Compound	Symmetry	Case	Method	Volume [Å³ per atom]
Fe2Co2Cu5Au3	Cm	(001)-plane biaxial strain: -1%	EAM (force field)	13